Formula, Space group, System, Functional, Heat of formation [eV atom⁻¹]
FeTe4, P21/c, -, r²SCAN+rVV10, -0.01
CaLaCuFeO5, P4mm, -, r²SCAN+U, -2.42
Bi2NiS5, P21, -, r²SCAN+rVV10, -0.37
lanthanum niobium oxide (LaNbO3), Pma2, -, r2SCAN, -3.23
Mn2Pd, Pmma, -, r2SCAN, -0.35
SrFeSi2O6, C2221, -, r²SCAN+U, -2.90
barium silver tantalum oxide (Ba2AgTaO5), P21/m, -, r2SCAN, -2.69
lead rhenium technetium oxide (Pb2ReTcO6), Imma, -, r2SCAN, -1.48
GaCrMoTe4, P21/m, -, r²SCAN+rVV10, -0.30
Re(NH3)2O(OH)2·2H2O, P-1, -, r²SCAN+rVV10, -0.84
ZnSn3Sb2, I-4m2, -, r²SCAN+rVV10, -0.04
TiSn2SiS6, P1, no spin, r²SCAN+rVV10, -0.82
MgNb2Ru2Se8, C2/m, no spin, r²SCAN+rVV10, -0.78
calcium scandium oxide, P-6, -, r2SCAN, -3.64
rubidium silver palladium selenide (RbAgPdSe2), P21/m, -, r²SCAN+rVV10, -0.61
Mn2AlGe2, Cm, -, r2SCAN, -0.11